First-principles data

At the r²SCAN+rVV10 level, bare ZrO₂(001) (monoclinic, rearranged, 16.8 HF adsorbed per nm²) (1.07 nm² surface cell) (remark: a rebuilt layer, which a real surface needn't reach; from a provisional projection) shows an initial-state average ICOHP of the back bonds to Zr left unbroken, for surface O that gains 1 added H neighbours of -4.33 eV and a final-state average ICOHP of the unbroken back bonds to Zr of surface O atoms having 1 added H neighbours of -3.75 eV.